Simulation summary

Calculations on a neutral Ga vacancy in wurtzite GaP (space group P63mc) (36-atom cell) with PBE+D3 yield a net spin moment of the cell of 0.955 μB and a largest spin moment on one atom of 0.113 μB. In experiments on BN (hexagonal, P63/mmc), the band gap is 5.97 eV (single crystal). With DFT-PBE, we obtain for w-BN (space group P63mc) a computed band gap of 5.28 eV.